HSE06 predicts that free-standing Janus WSSe ML (2H) containing Ti at one W site (remark: not checked against measurements) has a formation energy when neutral (from hcp Ti and bcc W) of -0.51 eV.
rev-vdW-DF2 predicts that substitutional W at the Mo site in a freestanding 2H-MoS<sub>2</sub> monolayer under a tensile biaxial strain of 4% (remark: a lower bound, as the guest's own compounds aren't counted; not checked against measurements) has a formation energy when neutral (Mo-rich, with W from bcc W) of 0.16 eV and a formation energy when neutral (S-rich, with W from bcc W) of -2.38 eV.
r²SCAN+rVV10 predicts that Sb on Se's site in free-standing monolayer 1T-SnSe2 (remark: depends on the cell's size; not checked against measurements) has a formation energy when neutral (from solid Sb and solid Se) of 1.72 eV.
rev-vdW-DF2 gives an adatom of Ni on free-standing monolayer PdS2 (pentagonal) (remark: depends on the cell's size; not checked against measurements) a formation energy when neutral (from fcc Ni) of 1.40 eV.
r²SCAN+rVV10 gives P_W point defect in suspended monolayer 2H-WSe<sub>2</sub> (remark: not checked against measurements) a formation energy when neutral (from black P and bcc W) of 4.27 eV.
HSE06 predicts that Ni/arsenene (adatom on a free-standing β-phase monolayer) (remark: a hybrid suits the metal reservoir poorly; not checked against measurements) has a formation energy when neutral (from fcc Ni) of 1.23 eV.
rev-vdW-DF2 predicts that CH on Se's site in free-standing monolayer 1T-HfSe2 (remark: depends on the cell's size; a lower bound, as the guest's own compounds aren't counted; not checked against measurements) has a formation energy when neutral (Hf-rich, with C from graphite and H from H2 gas) of 0.58 eV and a formation energy when neutral (Se-rich, with C from graphite and H from H2 gas) of 2.49 eV.
rev-vdW-DF2 gives As on Se's site in free-standing monolayer GaSe (remark: not checked against measurements) a formation energy when neutral (from solid As and solid Se) of 1.68 eV.
HSE06 predicts that Os substitutional at the Pt site of freestanding single-layer 1T-PtS<sub>2</sub> (remark: a hybrid suits the metal reservoir poorly; a lower bound, as the guest's own compounds aren't counted; not checked against measurements) has a formation energy when neutral (Pt-rich, with Os from hcp Os) of 1.45 eV and a formation energy when neutral (S-rich, with Os from hcp Os) of 0.02 eV.
rev-vdW-DF2 gives Re on Sn's site in free-standing monolayer 1T-SnS2 (remark: a lower bound, as the guest's own compounds aren't counted; not checked against measurements) a formation energy when neutral (Sn-rich, with Re from hcp Re) of 0.75 eV and a formation energy when neutral (S-rich, with Re from hcp Re) of -0.36 eV.
r²SCAN+rVV10 gives In substitutional at the Se site of freestanding single-layer 1T-PtSe<sub>2</sub> (remark: depends on the cell's size; a lower bound, as the guest's own compounds aren't counted; not checked against measurements) a formation energy when neutral (Pt-rich, with In from solid In) of 1.08 eV and a formation energy when neutral (Se-rich, with In from solid In) of 1.62 eV.
HSE06 predicts that F_Se point defect in unsupported puckered 2D SnSe (remark: a lower bound, as the guest's own compounds aren't counted; not checked against measurements) has a formation energy when neutral (Sn-rich, with F from F2 gas) of -2.03 eV and a formation energy when neutral (Se-rich, with F from F2 gas) of -1.24 eV.
rev-vdW-DF2 gives Nb on Mo's site beside O on Te's site in free-standing monolayer 2H-MoTe2 (remark: a lower bound, as the guest's own compounds aren't counted; not checked against measurements) a formation energy when neutral (Mo-rich, with Nb from bcc Nb and O from O2 gas) of -2.95 eV and a formation energy when neutral (Te-rich, with Nb from bcc Nb and O from O2 gas) of -3.22 eV.
HSE06 predicts that Fe_ad on free-standing ML 2H-MoSe<sub>2</sub> (remark: a hybrid suits the metal reservoir poorly; not checked against measurements) has a formation energy when neutral (from bcc Fe) of 2.72 eV.
HSE06 predicts that free-standing h-BN monolayer with an Zr adatom (remark: not checked against measurements) has a formation energy when neutral (from hcp Zr) of 5.01 eV.
HSE06 predicts that Os on Pd's site in free-standing monolayer PdSe2 (pentagonal) (remark: a hybrid suits the metal reservoir poorly; a lower bound, as the guest's own compounds aren't counted; not checked against measurements) has a formation energy when neutral (Se-rich, with Os from hcp Os) of 1.52 eV and a formation energy when neutral (Pd-rich, with Os from hcp Os) of 2.82 eV.
rev-vdW-DF2 gives an adsorbed chlorine atom on freestanding single-layer WS<sub>2</sub> (2H phase) under a biaxial tensile strain of 2% (remark: not checked against measurements) a formation energy when neutral (from Cl2 gas) of 0.46 eV.
rev-vdW-DF2 gives As_Ga defect in a free-standing GaS monolayer (remark: a lower bound, as the guest's own compounds aren't counted; not checked against measurements) a formation energy when neutral (Ga-rich, with As from solid As) of 2.49 eV and a formation energy when neutral (S-rich, with As from solid As) of 1.21 eV.